DFT results

## Mo(110), with half a layer of O in threefold hollows (2×1), surface Mo atom (bonded to 2 O and 10 Mo, and to O of the adsorbate; 1.1 Å below the adsorbate-free surface's top heavy atom) beside intact adsorbed acetone, coverage 0.89 per nm²
r²SCAN ΔSCF on r²SCAN+rVV10 geometries results
core-level Mo 3d5/2 binding energy (from the Fermi level, calibrated to one measured line): 228.40 eV
core-level Mo 3d5/2 binding-energy shift (relative to the substrate's own line): 0.50 eV
initial-state part of the Mo 3d5/2 shift (relative to the substrate's own line): 0.58 eV
final-state (screening) part of the Mo 3d5/2 shift (relative to the substrate's own line): -0.08 eV

## pristine NiSi(010) in the Pnma setting with b as the smallest lattice parameter, Mo atom (in Cl4Mo; bonded to 4 Cl, and to Si of the surface) of reacted MoCl5 (split into Cl4Mo (on Ni and Si) and Cl (on Si)), adsorbed at an areal density of 0.89/nm²
PBEsol ΔSCF on r²SCAN+rVV10 geometries results
remark: its lab check passed, but had no case like this; the thin slab distorts; the surface is metastable, as it has a lower form; its calibration, in a metal, may not carry over; other products may be lower; about the mean of a spin-split line; less sure for a transition metal in a compound
core-level Mo 3d5/2 binding energy (from the Fermi level, calibrated to one measured line): 227.83 eV

## clean Ru(0001) surface, Mo atom (bonded to 5 Cl, and to 3 Ru of the surface) of intact adsorbed MoCl5, adsorbed at an areal density of 0.99/nm²
r²SCAN ΔSCF on r²SCAN+rVV10 geometries results
remark: its lab check passed, but had no case like this; its calibration, in a metal, may not carry over; about the mean of a spin-split line; less sure for a transition metal in a compound
core-level Mo 3d5/2 binding energy (from the Fermi level, calibrated to one measured line): 228.50 eV

## clean (-111) face of HfO2 in the monoclinic phase, Mo atom (in F5Mo; bonded to 5 F, and to 2 O of the surface) of reacted MoF6 (split into F5Mo (on Hf and O) and F (on Hf)), adsorbed at an areal density of 0.76/nm²
r²SCAN ΔSCF on r²SCAN+rVV10 geometries results
remark: its lab check passed, but had no case like this; its calibration, in a metal, may not carry over; other products may be lower; less sure, as electrons probably drifted into a level that the hole pulls down; functionals disagree widely; less sure for a transition metal in a compound
core-level Mo 3d5/2 binding energy (from the vacuum level of the adsorbate-free surface, calibrated to one measured line): 239.73 eV

## Al2O3 (amorphous) between the (110) faces of two molybdenum electrodes, Mo atom (bonded to 3 Al at 2.63 to 3.09 Å and 10 Mo at 2.68 to 3.23 Å; in the electrode's outer plane) in a stack
LAK ΔSCF on r²SCAN geometries results
remark: atoms' shifts narrowly missed their lab check; one small model of the interface; the stack has a lower, rebuilt form
core-level Mo 3d5/2 binding energy (from the Fermi level, calibrated to one measured line): 227.98 eV
core-level Mo 3d binding-energy shift (relative to the mean line inside the electrode): -0.15 eV